Calculated properties

[PBEsol on r2SCAN+rVV10 geometries] free-standing (101) slab of tetragonal (P42/nmc) ZrO2 with 6 cation layers, 3.6 × 3.6 × 5.2 Å indexing cell, 2 H2O per face, 2 Zr replaced by Al and 1 missing O per 45 Å² cell, dopants in the middle layers (remark: not checked against measurements; the doped film is only metastable): solution energy (taking up corundum and giving off monoclinic ZrO2) = 1.079 eV per Al
[LDA on r2SCAN+rVV10 geometries] unsupported (0001) nanosheet of 7 cation layers taken from the wurtzite polymorph of GaN (P6_3mc), 2×2 cell of 35 Å², terminated by 3 OH⁻ (positive face) and 3 H⁺ (negative face), with 1 Ga replaced by Al in the surface cation layer at the negative face (remark: not checked against measurements): solution energy (taking up wurtzite AlN and giving off wurtzite GaN) = 0.066 eV per Al
[r2SCAN+rVV10] unsupported 6-cation-layer slab model of the rutile (P42/mnm) GeO2 (110) surface, 2×1 cell, bare, 2 Al on Ge sites and 1 O vacancy per 36 Å² cell, dopants in the outermost cation layer (remark: not checked against measurements): solution energy (taking up corundum and giving off rutile GeO2) = 0.242 eV per Al, change on doping in the vacuum-level step (face near the dopants minus far face) = -0.73 eV